DFT results

Task: estimate the r2SCAN+rVV10 result for P63mc BeO(11-20) on P63/mmc Ti(10-10) (remark: this method missed its lab check).
Answer: static permittivity of the film's bulk crystal along the normal 6.71 and electronic permittivity of the film's bulk crystal along the normal 2.95

Q: What does r2SCAN+rVV10 give for a film of pyrochlore-type lanthanum zirconate (110) on cubic ruthenium aluminide (110) (remark: this method missed its lab check)?
A: The static permittivity of the film's bulk crystal along the normal is 28.1 and the electronic permittivity of the film's bulk crystal along the normal is 4.48.

Q: What does r2SCAN+rVV10 give for a film of cubic strontium fluoride (110) on tetragonal titanium aluminide (110) (remark: this method missed its lab check)?
A: The static permittivity of the film's bulk crystal along the normal is 6.49 and the electronic permittivity of the film's bulk crystal along the normal is 2.18.

Task: estimate the r2SCAN+rVV10 result for a film of ferroelectric orthorhombic hafnium oxide (100) on tetragonal tungsten disilicide (001) (remark: this method missed its lab check).
Answer: static permittivity of the film's bulk crystal along the normal 18.5 and electronic permittivity of the film's bulk crystal along the normal 4.67

Task: estimate the r2SCAN+rVV10 result for a film of trigonal magnesium hydroxide (0001) on cubic FeCo(110) (remark: this method missed its lab check).
Answer: static permittivity of the film's bulk crystal along the normal 4.10 and electronic permittivity of the film's bulk crystal along the normal 2.56

Q: What does r2SCAN+rVV10 give for a film of cubic barium fluoride (111) on gallium selenide monolayer (remark: this method missed its lab check)?
A: The static permittivity of the film's bulk crystal along the normal is 7.33 and the electronic permittivity of the film's bulk crystal along the normal is 2.30.

Task: estimate the r2SCAN+rVV10 result for a film of cubic lanthanum hafnate (110) on cubic iridium(110) (remark: this method missed its lab check).
Answer: static permittivity of the film's bulk crystal along the normal 24.9 and electronic permittivity of the film's bulk crystal along the normal 4.33

Q: What does r2SCAN+rVV10 give for R-3c Ga2O3(01-12) on Pnma NiSi(001) (remark: this method missed its lab check)?
A: The static permittivity of the film's bulk crystal along the normal is 13.9 and the electronic permittivity of the film's bulk crystal along the normal is 4.04.

Task: estimate the r2SCAN+rVV10 result for Pbam PbZrO3(001), distorted by relaxation, on P63mc MoN(10-10) (remark: this method missed its lab check).
Answer: static permittivity of the film's bulk crystal along the normal 89.1 and electronic permittivity of the film's bulk crystal along the normal 5.72

Task: estimate the r2SCAN+rVV10 result for Pmc21 AlGaN2(010) on Im-3m Ta(100) (remark: this method missed its lab check).
Answer: static permittivity of the film's bulk crystal along the normal 8.62 and electronic permittivity of the film's bulk crystal along the normal 4.74

Task: estimate the r2SCAN+rVV10 result for P42/mnm MgF2(110) on Fm-3m Al(100) (remark: this method missed its lab check).
Answer: static permittivity of the film's bulk crystal along the normal 5.29 and electronic permittivity of the film's bulk crystal along the normal 1.96

Q: What does r2SCAN+rVV10 give for R-3c AlF3(11-20) on Fm-3m Ag(110) (remark: this method missed its lab check)?
A: The static permittivity of the film's bulk crystal along the normal is 4.74 and the electronic permittivity of the film's bulk crystal along the normal is 1.98.

Q: What does r2SCAN+rVV10 give for a film of orthorhombic strontium hafnate (010) on hexagonal tungsten carbide (10-10) (remark: this method missed its lab check)?
A: The static permittivity of the film's bulk crystal along the normal is 29.0 and the electronic permittivity of the film's bulk crystal along the normal is 4.09.

Task: estimate the r2SCAN+rVV10 result for a film of trigonal silica(10-10) on cubic iridium(111) (remark: this method missed its lab check).
Answer: static permittivity of the film's bulk crystal along the normal 4.51 and electronic permittivity of the film's bulk crystal along the normal 2.43

Task: estimate the r2SCAN+rVV10 result for a film of α-CaF2(110) on face-centered cubic aluminum(110) (remark: this method missed its lab check).
Answer: static permittivity of the film's bulk crystal along the normal 7.05 and electronic permittivity of the film's bulk crystal along the normal 2.20

Task: estimate the r2SCAN+rVV10 result for a film of rhombohedral alumina(0001) on cubic ruthenium aluminide (111) (remark: this method missed its lab check).
Answer: static permittivity of the film's bulk crystal along the normal 11.2 and electronic permittivity of the film's bulk crystal along the normal 3.08

Q: What does r2SCAN+rVV10 give for a film of rhombohedral lanthanum aluminate (10-14) (distorted by relaxation) on CaF2-type nickel disilicide (110) (remark: this method missed its lab check)?
A: The static permittivity of the film's bulk crystal along the normal is 26.4 and the electronic permittivity of the film's bulk crystal along the normal is 4.42.

Q: What does r2SCAN+rVV10 give for a film of orthorhombic calcium zirconate (100) on rutile-type iridium oxide (100) (remark: this method missed its lab check)?
A: The static permittivity of the film's bulk crystal along the normal is 28.4 and the electronic permittivity of the film's bulk crystal along the normal is 4.32.

Q: What does r2SCAN+rVV10 give for a film of orthorhombic lanthanum lutetium oxide (001) on fcc nickel(110) (remark: this method missed its lab check)?
A: The static permittivity of the film's bulk crystal along the normal is 27.9 and the electronic permittivity of the film's bulk crystal along the normal is 4.51.

Task: estimate the r2SCAN+rVV10 result for P63/m Si3N4(10-10) on Fm-3m Al(110), which rearranged (remark: this method missed its lab check).
Answer: static permittivity of the film's bulk crystal along the normal 7.77 and electronic permittivity of the film's bulk crystal along the normal 4.01

Task: estimate the r2SCAN+rVV10 result for a film of zircon-type zirconium silicate (110) on body-centered cubic niobium(110) (remark: this method missed its lab check).
Answer: static permittivity of the film's bulk crystal along the normal 12.5 and electronic permittivity of the film's bulk crystal along the normal 3.83

Q: What does r2SCAN+rVV10 give for a film of cubic lanthanum oxide (110) on body-centered cubic molybdenum(110) (remark: this method missed its lab check)?
A: The static permittivity of the film's bulk crystal along the normal is 16.6 and the electronic permittivity of the film's bulk crystal along the normal is 4.03.

Task: estimate the r2SCAN+rVV10 result for F-43m BN(110) on P42/mnm IrO2(100) (remark: this method missed its lab check).
Answer: static permittivity of the film's bulk crystal along the normal 6.94 and electronic permittivity of the film's bulk crystal along the normal 4.47

Q: What does r2SCAN+rVV10 give for P41212 TeO2(110) on Fm-3m CoSi2(111), which rearranged (remark: this method missed its lab check)?
A: The static permittivity of the film's bulk crystal along the normal is 21.1 and the electronic permittivity of the film's bulk crystal along the normal is 5.02.